Calculated properties

zinc-blende ZnSe (F-43m), +3% biaxial strain in the (001) plane, other dimensions held by DFT-PBEsol → elastic strain energy 14.74 meV per atom, avg. in-plane stress (+ = tension) 3.709 GPa
ordered Zr0.75Hf0.25O2 (Amm2, no. 38), -1% [100] uniaxial strain by SevenNet-0 (machine-learned potential) → elastic strain energy 0.701 meV per atom, uniaxial tensile stress (negative in compression) -1.938 GPa
Cu3Au-type Pd3Sn, under uniaxial strain of +1% in the [111] direction, other dimensions fixed by DFT-PBEsol → elastic strain energy 1.258 meV per atom, uniaxial tensile stress (negative in compression) 2.780 GPa
Pb2MgS2Se (P-3m1), +3% biaxial strain in the (0001) plane by SevenNet-l3i5 (machine-learned potential) → elastic strain energy 10.95 meV per atom, avg. in-plane stress (+ = tension) 2.282 GPa
SnCdSSe, sheet, -0.8% biaxial strain in its plane by DFT (LDA) → elastic strain energy -1.003 meV per atom, average in-plane stress (tensile positive) 0.410 N/m
SrCaRu2O6 (I-42m), +1.5% uniaxial strain along [100] by SevenNet-l3i5 (machine-learned potential) → elastic strain energy 1.170 meV per atom, uniaxial tensile stress (negative in compression) 2.039 GPa
Pd2SnGe (Pmn21), -3% uniaxial strain along [100] by rVV10 (remark: doubtful) → elastic strain energy 2.053 meV per atom
3R-tungsten disulphide, under biaxial strain of -2% in the (10-10) plane by rev-vdW-DF2 → elastic strain energy 7.569 meV per atom, avg. in-plane stress (+ = tension) -3.427 GPa